Formula; Case; Theory; Remark; Arithmetic mean of the Cl-Al ICOHP over added Cl atoms bonded to 1 Al [eV]; Mean chlorine–aluminum bond order (ICOBI) for added chlorine bound to 1 Al
initially bare AlN(10-10), after adsorbing 2.2 Cl per nm²; 0.93 nm² cell; r2SCAN+rVV10; from a provisional projection; -7.39; 0.85